At the RPBE//rev-vdW-DF2 level, Mo(PF₃)₆* → Mo(PF₃)₅* + PF₃* on tetragonal MoSi₂(112) (Si-terminated) with 3.6 I/nm² preadsorbed (1.65 nm² cell) (remark: the surface itself rearranges; only an estimate, as no saddle converged; the reactant is unbound in this method, so this means little) shows an activation energy (E_a) relative to the adsorbed reactant state of 5.26 eV.
At the DFT (r2SCAN) level, interstitial Co in Si2CN4 [Aea2] (remark: a lower state may be missing) shows a number of unpaired electrons in the +2 charge state of 3, a number of unpaired electrons in the +1 charge state of 2, a number of unpaired electrons in the 0 charge state of 1, a number of unpaired electrons in the -2 charge state of 1, a number of unpaired electrons in the -3 charge state of 0.0 and an on-site magnetic moment of Co in the +2 charge state, integrated over the PAW sphere of 2.54 Bohr magnetons.
According to hybrid DFT (HSE06), Ti on Al's site in InAlP2 [P-4m2] (with the pure elements as reservoirs) (remark: a hybrid suits this metal reservoir poorly; not checked against measurements) has a formation energy for E_F in the middle of the band gap of 0.39 eV, a lowest-formation-energy charge state at midgap of 0.00 e, a formation energy in the +1 charge state with the Fermi level at the valence band maximum of -0.27 eV, a formation energy in the 0 charge state with the Fermi level at the valence band maximum of 0.39 eV and a formation energy in the -1 charge state with the Fermi level at the valence band maximum of 2.06 eV.
According to DFT (r2SCAN), a complex of a cadmium vacancy and indium incorporated on the cadmium sublattice in CdTe (charge -1, atom: Te with 3 Cd at 2.78 to 2.79 Å, 2.6 Å from the defect) has a Te Bader charge q (ground state) of -0.53 e and a defect-induced change in the Bader charge on tellurium of 0.07 e.
At the TASK on r2SCAN geometries level, BP (F-43m) with a substitutional germanium concentration of 1.3×10²¹ cm⁻³ (3.12% of the phosphorus sublattice) (periodic array of neutral dopants, at the undoped r2SCAN lattice, no spin-orbit coupling) (remark: the same calculation in HSE06 missed its lab check) shows a computed bandgap shift of the undoped host with the same number of holes and a uniform compensating background of 0.020 eV, an optical mass m_opt with the acceptors replaced by host atoms and jellium at the same hole count of 0.374 m_0 and an unscreened free-carrier plasma energy of the dopant-free host under p-type jellium doping to the same carrier concentration of 2.22 eV.
According to DFT (LDA), beryllium-doped ZrO₂ in the polar Pca2_1 phase, Be on 3.12% of cation sites with compensating V_O on 1.56% of O sites (clamped to the polar phase's (001) plane at 0% biaxial strain, in its own lowest orientation, one quasi-random Zr31BeO63 cell) (remark: not checked against measurements) has a ΔE relative to the polar Pca2_1 film of 0.1 meV per formula unit.
At the ωB97M-V//ωB97X-D3(BJ) level, the gas-phase reaction SeH(hmds) + e⁻ → SeH + hmds⁻ (hmds: bis(trimethylsilyl)amido) (remark: not checked against measurements) shows a 0 K thermochemical threshold energy of -0.08 eV.
According to HSE06 on r2SCAN geometries, an O atom (neighbours Ga at 1.87 Å (which has 4 O), In at 2.13 Å (5 O), In at 2.20 Å (4 O); 3.24 Å from the defect) at an O vacancy holding one H (charge 0; as H on metal; the missing O was bonded to 2 In and 1 Zn; nearest metals In at 1.9 Å, Zn at 2.0 Å, In at 2.5 Å, Ga at 3.3 Å and In at 3.5 Å) in amorphous In-Ga-Zn oxide (In:Ga:Zn = 3:1:1) (remark: a learned potential made the glass; it may ionize in a larger cell; this form is never the stable one in HSE06) has an integrated s spin density within the atom's PAW sphere of 0.005 electrons and a p-orbital spin population in the atom's PAW sphere of 0.045 electrons.
At the harmonic transition-state theory on optB88-vdW//rev-vdW-DF2 level, the reaction Al(CH3)2ClF* → Al(CH3)2F* + Cl* on Al/Ru-terminated RuAl(110) (remark: the same calculation in rev-vdW-DF2 missed its lab check on barriers; an adsorbate has partly split) shows a log10 of the forward rate coefficient in s⁻¹ at 200 °C of 12.1, a log10 of the forward rate coefficient in s⁻¹ at 300 °C of 12.2 and a log10 of the forward rate coefficient in s⁻¹ at 400 °C of 12.3.
According to ωB97M-V/SMD//B3LYP-D4, the wet-etch step in which H₃PO₄ in water breaks the Ga-N bond of the GaN cluster model GaCl₂(H₂O)-NH₂ (3 further explicit waters, etchant at 1 mol/L, a path on which the metal first binds the new group) (remark: this method missed its lab check; includes the metal's uptake of water; the metal may hold too few waters) has an electronic complexation energy (reactant complex minus separated reactants) of -72.4 kJ/mol and a TS2 electronic energy (Ga-N bond breaks, vs. free reactants) of -13.5 kJ/mol.
At the DFT (r2SCAN) level, Cr at the Σ3 (112)[1-10] symmetric tilt grain boundary in fcc Cu (one solute atom per 0.63 nm²) (remark: only its sign was checked against measurements) shows a ΔW_sep per solute atom (Rice-Wang), solute at the most stable site of either fracture surface, negative for embrittlement of 0.05 eV and a ΔW_sep (solute at its lowest-energy fracture-surface site) of 0.01 J m-2.
At the r2SCAN on HSE06 geometries level, tungsten incorporated on the silicon sublattice in β-SiC (3C polytype, charge 0, spin 1, about Td symmetry, nucleus: C with 4 Si at 1.89 Å, 3.61 Å from the atom with the most spin, mean of 12 alike) shows a net spin within the atom's Voronoi cell of 0.001 electrons.
At the PBE0-D3(BJ)/SMD//B3LYP-D4 level, aqueous-phase scission of the Si-N linkage of the cluster Si(NHSiH₃)₂(OH)-NHSiH₃ (model for Si3N4) by AcOH (3 further explicit waters, etchant at 1 mol/L, associative path) (remark: this method missed its lab check) shows a G_rel of the reactant complex (RC) at 25 °C, with the infinitely separated reactants set to zero of 17.1 kJ/mol, a Gibbs free energy of the first transition state (Si-O bond formation) relative to the separated reactants at 25 °C of 56.3 kJ/mol, a Gibbs free energy of the intermediate (adduct) relative to the separated reactants at 25 °C of 24.7 kJ/mol, a Gibbs free energy change ΔG on going from the separated reactants to the second TS (Si–N scission) at 25 °C of 41.8 kJ/mol and a ΔG of the product complex vs. separated reactants (25 °C) of 4.5 kJ/mol.
According to RPBE, a single Fe adatom on bare RuO2(110) (unreacted with the surface) (remark: the same calculation in r2SCAN+rVV10 missed its lab check; the slab's magnetism may be an artefact) has an energy released on adsorbing a free atom from vacuum (positive if exothermic) of 3.34 eV.
According to LAK on r2SCAN geometries, an O atom (bonded to 4 Zn at 1.92 to 2.02 Å) in amorphous In-Ga-Zn oxide (In:Ga:Zn = 1:1:2) (defect-free, quenched sample 7) (remark: such values missed their lab check; a learned potential made the glass) has a ¹⁷O NMR quadrupolar coupling parameter C_Q of -2.02 MHz.
At the hybrid DFT (HSE06) level, iridium incorporated on the lanthanum sublattice in hexagonal La₂O₃ [P3̄m1, no. 164] (remark: spin-orbit coupling matters here, and is left out; less sure for a partly filled d or f shell; r2SCAN misplaces the host's 4f levels; the host's gap may be too narrow) shows a (4−/2−) transition level above the valence band of 4.09 eV and a (4−/2−) transition level below the conduction band of 1.15 eV.
At the r2SCAN+rVV10 level, the ligand transfer F* + SOCl2 → Cl* + SOFCl, which hands Cl to a top Zr atom (originally bonded to 5 F and 3 O) on fluorinated monoclinic ZrO2(-111), with 18.0 F per nm² (1.33 nm² cell) (remark: this method missed its lab check on barriers; a lower path may exist; the barrier may be largely the molecule's release from another site; the products lie above the transition state; the saddle covers only part of the step; the saddle may be that of another motion; the starting site has a lower form; the surface is metastable, as it has a lower form) shows an E_a from the adsorbed state of 0.85 eV and a transition-state energy relative to the separated reactants of 0.13 eV.
According to PBEsol on r2SCAN geometries, vacancy-assisted gallium migration in Ni₃Si [Pm3̄m, no. 221] (on Ni's site, paired with a vacancy of Ni) (remark: not checked against measurements) has an E_b(solute–vacancy), with E_b > 0 for attraction of 0.21 eV.
According to r2SCAN ΔSCF on r2SCAN+rVV10 geometries, a C atom (bonded to 3 H and C; one of 2 alike) of intact adsorbed iPrOH on clean anatase TiO₂(101) surface (coverage 0.86 per nm²) (remark: not checked against measurements) has a core-level C 1s binding-energy shift relative to C bonded to 3 H and C in gaseous iPrOH, a mean over 2 such atoms of -0.34 eV, an initial-state part of the C 1s shift (relative to C bonded to 3 H and C in gaseous iPrOH, a mean over 2 such atoms) of 0.78 eV and a final-state (screening) part of the C 1s shift (relative to C bonded to 3 H and C in gaseous iPrOH, a mean over 2 such atoms) of -1.12 eV.
According to RPBE, TaAl3 [I4/mmm] (D022 structure, in tension along [101], other stresses relaxed) (remark: the same calculation in r2SCAN missed its lab check) has an ideal tensile strength σ_ideal at the first Cauchy stress maximum of 17.4 GPa.
According to hybrid DFT (HSE06), the gallium–vacancy pair in Ge (at the measured lattice, charge 0, spin 1/2, about Cs symmetry) (remark: sensitive to the k-mesh) has a combined contribution of all gallium atoms to the net spin magnetisation of 0.00 electrons and a combined contribution of all germanium atoms to the net spin magnetisation of 1.00 electrons.
At the DFT-PBEsol level, the band of the Mo-O stretch of O bonded to Mo (one mode per cell) at the reacting site after the step MoO2Cl* → MoO2* + Cl* (earlier: MoO2Cl2 dissociates at its bond to Cl) on clean Rh(111) (1.0 nm² cell) (remark: such values missed their lab check in r2SCAN+rVV10; the product may have lower forms) shows a vibrational frequency in the harmonic approximation of 961 cm-1.
At the rev-vdW-DF2 level, *CH₂NCH → *CH₂ + *HCN on the Al-terminated (101̄1) facet of Ni₂Al₃ (remark: this method missed its lab check) shows an activation energy (E_a) relative to the adsorbed reactant state of 1.01 eV.
According to DFT (r2SCAN), bulk AlN (P63mc) in which thallium occupies 2.78% of the aluminum positions (impurity density 1.3×10²¹ cm⁻³) (periodic array of neutral dopants, at the undoped r2SCAN lattice, no spin-orbit coupling) (remark: not checked against measurements) has a mean energy of the Tl s level in the conduction band (above the valence band edge) of 4.41 eV, a bottom of the Tl s level in the conduction band (above the valence band edge) of 4.08 eV, a top of the Tl s level in the conduction band (above the valence band edge) of 4.54 eV, a filling of the Tl s level in the conduction band of 0.0 % and a share on Tl of the Tl s level in the conduction band of 38 %.